O vacancy in the near-interface region of crystalline monoclinic HfO2(001) on amorphous SiO2, d = 0.7 Å from interface 1 into m-HfO2 by HISS (remark: one site in one model; the defect moves or rebonds away from this site; its rebonding leaves an atom further out short of a bond; the same calculation in HSE06 missed its lab check) -> transition level above valence band of monoclinic HfO2 (+2/0) 5.31 eV, transition level above valence band of monoclinic HfO2 (0/-1) 5.65 eV, transition level above valence band of monoclinic HfO2 (-1/-2) 5.89 eV